Simulation summary

crystal, case, functional, remark, result
interstitial O near the interface of amorphous SiO2 on monolayer MoS2, "7.8 Å into the amorphous SiO2 from interface 2, bonded to 1 O + 1 Si at charge 0, bonded to 2 Si at charge -2", HSE06+D3(BJ), one site in one model; this method missed its lab check, isotropic O-17 hyperfine coupling of the atom with the most spin (charge state -1) -59.2 MHz
Si on Hf's site near the interface of monoclinic HfO2(001) on amorphous SiO2, "site 0.4 Å inside monoclinic HfO2, counted from interface 2, coordinated to 7 O", HSE06 hybrid DFT, one site in one model; this method missed its lab check, isotropic O-17 hyperfine coupling of the atom with the most spin (charge state +1) -45.1 MHz